According to r2SCAN+rVV10, the reaction O-AlMe2* + NH3 → O-AlMe(NH2)* + CH4 (co-reactant's ligand exchange; following O-H* + AlMe3 → O-AlMe2* + CH4; the grafted Al is bonded to one O and one OH of the surface) on hydroxylated α-cristobalite SiO2(101) with 4.9 single silanols per nm² (1.63 nm² cell) has a Al-N distance at the transition state (a bond that the reaction forms) of 1.95 Å, a H-O distance at the transition state (a bond that the reaction forms) of 1.71 Å, a H-C distance at the transition state (a bond that the reaction forms) of 1.29 Å, a N-H distance at the transition state (a bond that the reaction breaks) of 1.05 Å, a O-H distance at the transition state (a bond that the reaction breaks) of 1.36 Å and a Al-C distance at the transition state (a bond that the reaction breaks) of 2.10 Å.

According to r2SCAN+rVV10, the reaction AlCl3(g) → AlCl2* + Cl* (dissociative adsorption; AlCl2 goes to the N atom and Cl to the Ga atom) at two bonded surface atoms (bare Ga and bare N) on adsorbate-free GaN(11-20) (1.14 nm² cell) has a Al-N distance at the transition state (a bond that the reaction forms) of 1.85 Å, a Cl-Ga distance at the transition state (a bond that the reaction forms) of 2.17 Å and a Al-Cl distance at the transition state (a bond that the reaction breaks) of 4.19 Å.